DFT results

[transition-state theory on ωB97M-V//r2SCAN+rVV10] Ge(111), with one H on each top Ge atom, etch step (*Ge)3GeCl + H2O(g) → (*Ge)2GeCl(OH) + *GeH (H2O breaking the Ge-Ge back bond), 1.25 nm² cell (remark: r2SCAN+rVV10 missed its lab check on barriers): log10 of the reaction rate per free site (s⁻¹) from the gas at 1 Torr and 25 °C = -32.7, log10 of the reaction rate per free site (s⁻¹) from the gas at 1 Torr and 250 °C = -17.8, log10 of the reaction rate per free site (s⁻¹) from the gas at 1 Torr and 600 °C = -9.6, log10 of the rate constant (s⁻¹) from the adsorbed state at 25 °C = -26.7, log10 of the rate constant (s⁻¹) from the adsorbed state at 250 °C = -10.8
[transition-state theory on r2SCAN+rVV10] α-cristobalite SiO2(101) with 4.9 single silanols per nm², reaction O-Si(SiCl3)Cl2* + H2O → O-SiCl2(OH)* + SiHCl3 (co-reactant's ligand exchange; following O-H* + Si2Cl6 → O-Si(SiCl3)Cl2* + HCl; the grafted Si is bonded to one O of the surface; SiCl3 = trichlorosilyl), 1.63 nm² cell (remark: this method missed its lab check on barriers; a higher saddle may lie on the way; other bonds change too): log10 of the reaction rate per free site (s⁻¹) from the gas phase at 1 Torr and 100 °C = -13.1, log10 of the reaction rate per free site (s⁻¹) from the gas phase at 1 Torr and 200 °C = -10.0, log10 of the reaction rate per free site (s⁻¹) from the gas phase at 1 Torr and 300 °C = -7.9, log10 of the reaction rate per free site (s⁻¹) from the gas phase at 1 Torr and 400 °C = -6.5, log10 of the rate constant (s⁻¹) for reaction from the adsorbed state at 100 °C = -10.8, log10 of the rate constant (s⁻¹) for reaction from the adsorbed state at 200 °C = -5.9